Calculated properties

Crystal	System	Theory	Remark	Result
antiparallel bilayer of CdI2-type ZnBr2 on SnSe2 midway between AbC AcB and AbC BaC stacking	sites lettered from the bottom, anions in capitals, strained to a common lattice	rev-vdW-DF2	not checked against measurements	electrostatic potential step Δφ across the slab (vacuum above minus below) 101.7 mV
α-In2Se3-like In2S3 homobilayer in AbBcA BaCcB registry (bottom layer tetrahedral side down, top layer tetrahedral side up)	at +4% biaxial strain, sites lettered from the bottom, anions in capitals	HSE06-D3(BJ) on r2SCAN+rVV10 geometries	not checked against measurements	electrostatic potential step Δφ across the slab (vacuum above minus below) -39.3 mV
parallel bilayer of CdI2-type ZnBr2 on ZrSe2 in AbC CaB stacking	sites lettered from the bottom, anions in capitals, strained to a common lattice	optB86b-vdW	not checked against measurements	electrostatic potential step Δφ across the slab (vacuum above minus below) 139.2 mV
bilayer of GaSe-type GaInS2 (S-Ga-In-S from the bottom) on SnSe2 in AbC CbbC stacking	sites lettered from the bottom, anions in capitals, strained to a common lattice	HSE06-D3(BJ) on r2SCAN+rVV10 geometries	not checked against measurements	electrostatic potential step Δφ across the slab (vacuum above minus below) -313.3 mV
a bilayer of SnSSe (Se-Sn-S from the bottom) on PtSe2 in AbC BcA stacking	sites lettered from the bottom, anions in capitals, strained to a common lattice	rev-vdW-DF2	not checked against measurements	electrostatic potential step Δφ across the slab (vacuum above minus below) -303.5 mV; frequency of the shearing vibration between rigid layers 17.9 1/cm; LB mode frequency (rigid-layer approximation) 30.0 1/cm
AbC AbC-stacked SnSSe/HfSe2 heterobilayer with SnSSe on top, ordered S-Sn-Se from the bottom	sites lettered from the bottom, anions in capitals, strained to a common lattice	HSE06-D3(BJ) on r2SCAN+rVV10 geometries	not checked against measurements	electrostatic potential step Δφ across the slab (vacuum above minus below) 256.3 mV
AbC AbC-stacked ZrSSe/HfSe2 heterobilayer with ZrSSe on top, ordered Se-Zr-S from the bottom	sites lettered from the bottom, anions in capitals, strained to a common lattice	rev-vdW-DF2	not checked against measurements	electrostatic potential step Δφ across the slab (vacuum above minus below) -7.3 mV; frequency of the shearing vibration between rigid layers 18.4 1/cm; LB mode frequency (rigid-layer approximation) 33.1 1/cm
R-type (parallel) bilayer GaSe with the stacking sequence AbbA BccB	at +4% biaxial strain, sites lettered from the bottom, anions in capitals	rev-vdW-DF2	not checked against measurements	electrostatic potential step Δφ across the slab (vacuum above minus below) -12.6 mV; frequency of the shearing vibration between rigid layers 14.6 1/cm; LB mode frequency (rigid-layer approximation) 25.6 1/cm; ΔV (electrostatic potential averaged over atomic sites, top layer − bottom layer) -15.0 mV
AbbA CbA structure of the antiparallel (AP) bilayer with MgCl2 above GaS	sites lettered from the bottom, anions in capitals, strained to a common lattice	HSE06-D3(BJ) on r2SCAN+rVV10 geometries	not checked against measurements	electrostatic potential step Δφ across the slab (vacuum above minus below) 91.4 mV
bilayer of GaSe-type Ga2SSe (S-Ga-Ga-Se from the bottom) on HfS2 in AbC AccA stacking	sites lettered from the bottom, anions in capitals, strained to a common lattice	rev-vdW-DF2	not checked against measurements	electrostatic potential step Δφ across the slab (vacuum above minus below) 260.7 mV; frequency of the shearing vibration between rigid layers 15.1 1/cm; LB mode frequency (rigid-layer approximation) 30.4 1/cm
an antiparallel bilayer of GaSe-type AlSe on PtSe2 midway between AbC AccA and AbC BaaB stacking	sites lettered from the bottom, anions in capitals, strained to a common lattice	HSE06-D3(BJ) on r2SCAN+rVV10 geometries	not checked against measurements	electrostatic potential step Δφ across the slab (vacuum above minus below) 132.8 mV
HfSSe (S-Hf-Se from the bottom) on HfS2 bilayer in AbC BcA stacking	sites lettered from the bottom, anions in capitals, strained to a common lattice	rev-vdW-DF2	not checked against measurements	electrostatic potential step Δφ across the slab (vacuum above minus below) -5.4 mV; frequency of the shearing vibration between rigid layers 9.5 1/cm; LB mode frequency (rigid-layer approximation) 29.3 1/cm